DFT results

Q: What does hybrid DFT (HSE06) give for monoclinic Na4AgTeO6 (C2/c, monoclinic)?
A: The largest unsigned sphere-projected magnetic moment among silver sites is 0.45 μB and the largest unsigned sphere-projected magnetic moment among oxygen sites is 0.14 μB.

Task: estimate the hybrid DFT (HSE06) result for orthorhombic Sr4AlMoO8 (Cmmm, orthorhombic).
Answer: largest unsigned sphere-projected magnetic moment among molybdenum sites 0.50 μB

Q: What does hybrid DFT (HSE06) give for rhombohedral HfNb3(PO4)6 (R3, rhombohedral)?
A: The largest unsigned sphere-projected magnetic moment among niobium sites is 0.47 μB.

Q: What does hybrid DFT (HSE06) give for monoclinic MgTi11O20 (Cm, monoclinic)?
A: The largest unsigned sphere-projected magnetic moment among titanium sites is 0.67 μB.